Calculated properties

We ran LAK on r²SCAN geometries on an O atom (of a hydroxyl; neighbours Ga at 1.86 Å (which has 4 O), In at 2.20 Å (5 O); H at 0.967 Å; 0.97 Å from the defect) at interstitial H (charge -1; as a hydroxyl; nearest metals Ga at 2.5 Å, In at 2.7 Å, Zn at 3.0 Å, In at 3.4 Å and In at 3.5 Å) in non-crystalline InGaZnO4 formed by cooling at 270 kelvin per picosecond (remark: such values missed their lab check; a learned potential made the glass; it may ionize in a larger cell; metals trap two of the electrons, and in HSE06 such forms are almost never as stable as charge +1; the sign means little, as η is near 1) and found that its C_Q(¹⁷O) is -7.05 MHz and its quadrupolar asymmetry parameter ηQ is 0.93.